Computed values

Formula, Space group, Functional, E_form [eV/atom]
Ni₂CuIn, No. 123, PBEsol, -0.08